Calculated properties

At the r²SCAN level, an O atom (bonded to 3 Ga; to 2 Ga and 1 Zn without the defect; 2.01 Å from the defect) at an O vacancy (charge +2; the missing O was bonded to 1 Ga and 2 Zn; nearest metals Ga at 2.0 Å, Ga at 3.0 Å, Zn at 3.0 Å, Zn at 3.0 Å and Ga at 3.1 Å) in amorphous InGaZnO4 (cooled at 270 K/ps) (remark: such values missed their lab check; a learned potential made the glass; includes a lasting rearrangement of the glass) shows a ¹⁷O C_Q of 5.92 MHz and an EFG tensor asymmetry of 0.22. According to LAK on r²SCAN geometries, an O atom (bonded to 1 In, 1 Ga and 1 Zn; 2.46 Å from the defect) at interstitial H (charge -1; as H on metal; nearest metals In at 1.8 Å, In at 1.9 Å, Ga at 2.8 Å, In at 3.4 Å and Ga at 3.5 Å) in a-InGaZnO (In:Ga:Zn = 2:1:1) (remark: such values missed their lab check; a learned potential made the glass; usually not the lowest form at this charge) has a ¹⁷O C_Q of 3.75 MHz.